Calculated properties

At the PET-OMat-S (machine-learned potential) level, Nb2CoIrSi2 (P-4m2, no. 115) (periodic 2/2 multilayer) shows an atomic volume of 16.3 Å³ per atom.
At the r²SCAN level, Ti2TaMoCu2 (P21/m) (2 + 2 superlattice) shows an atomic volume of 15.0 Å³ per atom.